Within HSE06, BaAl<sub>4</sub>O<sub>7</sub> (010) (Pnma, orthorhombic) (top layer BaO, then Al, from the bulk band edges) is found to have an electron affinity of 0.78 eV.
Within HSE06, chalcopyrite BeSiAs<sub>2</sub> (101) (I-42d, tetragonal) (top layer a half-occupied layer of As, then Be, from the bulk band edges) is found to have an electron affinity of 3.42 eV.
The (100) surface of Si2ON2 (Cmc21) (ending in half a plane of O over Si, from the bulk band edges) was studied in r2SCAN, where its electron affinity equals 4.96 eV.
Ba<sub>3</sub>CaRu<sub>2</sub>O<sub>9</sub> (01-11) (P-3m1, trigonal) (top layer CaRu<sub>2</sub>O<sub>6</sub>, then O, from the bulk band edges) was studied in HSE06, where its electron affinity equals 3.54 eV.